clean Mo(110) single-crystal surface, ordered monolayer of the phosphonic acid C10H6F17O3P (R-PO(OH)2 → RPO3H* + ½ H2, R = 1H,1H,2H,2H-perfluorodecyl), packing density 2.86 molecules/nm², 1 per supercell by rev-vdW-DF2 (remark: not checked against measurements) => per-molecule reaction energy ΔEr (from the uncoated surface and gaseous reactant, ΔEr < 0 favorable) -3.36 eV, reaction energy per unit area relative to the uncoated surface and gas-phase molecules (negative = favorable) -9.6 eV/nm², work function of the surface without the monolayer 4.85 eV
bare Cu(100), reaction HfCl4 → HfCl3* + Cl* at a full inhibitor layer of (dimethylamino)trimethylsilane (bound by SiMe3(NMe2) → SiC5H14N* + ½ H2; 2.0 per nm²), 1.01 nm² cell by r²SCAN+rVV10 (remark: not checked against measurements; the inhibitors move aside, over an unknown barrier) => reaction energy before product desorption, relative to the separated reactants -1.07 eV
(0001) face of ruthenium with 25% of its hcp hollows filled by oxygen in a 2×2 superstructure, C atom (bonded to 3 C) of intact adsorbed Pt(MeCp)Me3, surface coverage 0.99 nm⁻² by PBEsol ΔSCF on r²SCAN+rVV10 geometries (remark: not checked against measurements; partly dissociated, with a bond stretched by over 18%) => core-level C 1s binding-energy shift (relative to C bonded to 3 C and Pt in gaseous Pt(MeCp)Me3, after adding the adsorbate-free surface's work function) -1.59 eV
bare wurtzite ZnO(10-10), ligand transfer O* + BF3 → O-BF2* + F*, which hands F to a top Zn atom (originally bonded to 3 O), 1.34 nm² cell by RPBE//r²SCAN+rVV10 (remark: not checked against measurements) => adsorption energy E_ads prior to reaction, with negative values for exothermic adsorption -0.91 eV, reaction energy with the separated reactants as the zero of energy -0.72 eV
dissociative electron ionisation of isolated AlH3(OH2) (products: AlH3, H2O⁺, 2 e⁻) by B2GP-PLYP-D3(BJ)//ωB97X-D3(BJ) (remark: not checked against measurements) => thermodynamic threshold energy at 0 K 13.21 eV
gas-phase ion-pair formation e⁻ + ZrCpCl3 → ZrCl3⁺ + Cp⁻ + e⁻ by PBE0-D3(BJ)//ωB97X-D3(BJ) (remark: not checked against measurements) => thermodynamic threshold energy at 0 K 10.25 eV
Co(CH2CHCH2)/Co(0001) by rev-vdW-DF2 => shortest adsorbate-surface Co-Co bond length 2.20 Å, nearest-neighbour C_ads–Co_surf distance 2.14 Å, Co–C bond length in the adsorbate 1.98 Å, d_max(C-H) within the adsorbate 1.13 Å, max. C-C bond length (adsorbate) 1.45 Å
alpha-aluminum oxide, C_Al–O_i center, charge 0, spin 1/2, about C1 symmetry, nucleus: O with 1 C at 1.32 Å and 2 Al at 1.93 to 1.98 Å, 3.45 Å from the atom with the most spin by PBEsol on HSE06 geometries (remark: this charge is never the stable one; the sign means little, as η is near 1) => ¹⁷O quadrupolar coupling constant CQ 7.46 MHz
TaSi2 (P6222), Zn on Ta's site, rich limits set by the pure elements or spontaneous vacancies, ignoring other compounds by PBEsol on r²SCAN geometries (remark: not checked against measurements) => dissolution energy of Zn from bulk Zn (Ta-rich) 3.59 eV, dissolution energy of Zn from bulk Zn (Si-rich) 1.84 eV
the aqueous reaction H2O2 + [Si(OH)3(OIn(OH)3)]⁻ → [In(OH)3(OOH)]⁻ + Si(OH)4, undissociated molecules at 1 mol/L in pure water, no explicit solvent by DLPNO-CCSD(T)/CBS//B3LYP-D4 plus ωB97M-V/SMD solvation (remark: checked against only a few measurements) => ΔG at 25 °C 23.8 kJ mol⁻¹
wurtzite AlN with Mg on 25% of the cation sites and Ta on 12.5% of the cation sites, (0001) film at +1% biaxial strain, one quasi-random Al30Mg12Ta6N48 cell by GGA-PBEsol (remark: the same calculation in r2SCAN+rVV10 missed its lab check) => electromechanical coupling coefficient k_t² 24.0 %
gaseous RhBr(CO), name: bromo(carbonyl)rhodium by ωB97M-V//ωB97X-D3(BJ) (remark: the singlet is spin-contaminated, so the true gap may differ much) => singlet–triplet electronic energy gap (ES − ET) 0.16 eV
CH3N(CH2)CH3 adsorbed on Al/Ir-terminated IrAl(110) by RPBE//rev-vdW-DF2 (remark: the same calculation in rev-vdW-DF2 missed its lab check) => formation energy E_f with respect to gaseous CH4, NH3 and H2 3.39 eV
the gas-phase reaction AsCl2(SH) → AsCl2 + SH by a collision-limit estimate on ωB97M-V//PBE0-D3(BJ) (remark: not checked against measurements) => log10 k∞ (s⁻¹), upper bound, 200 °C -9.3, log10 k∞ (s⁻¹), upper bound, 300 °C -4.7, log10 k∞ (s⁻¹), upper bound, 400 °C -1.5
(111)-oriented SrTiO3/SrZrO3 perovskite superlattice, 2 and 2 cation planes in turn, stress-free, space group Pc, pseudocubic axes a ≤ b ≤ c, single domain at 0 K and fixed strain by LDA (remark: the same calculation in r2SCAN+rVV10 missed its lab check; omits the quantum motion that keeps real SrTiO3 non-polar) => effective dielectric permittivity across the layers for a field swing of ±1 MV/cm 70.7, polarization induced by 1 MV/cm (normal to the layers, in the stiffer sense) 6.00 μC/cm², energy density stored at 1 MV/cm (normal to the layers, in the stiffer sense) 2.96 J/cm³, polarization induced by 1 MV/cm (normal to the layers, in the softer sense) 6.35 μC/cm², energy density stored at 1 MV/cm (normal to the layers, in the softer sense) 3.19 J/cm³
gas-phase dissociation Mg(OH)(OiPr) → Mg(OiPr) + OH by ωB97M-V//ωB97X-D3(BJ) (remark: not checked against measurements) => 0 K bond dissociation energy 4.67 eV